| Formula | Space group | Theory | λ at the reflectance dip [nm] | dip reflectance [%] |
|---|---|---|---|---|
| IrCoTa | P63/mmc | r²SCAN | 540 | 52 |
| Ti3W | Fm-3m | r²SCAN | 520 | 45 |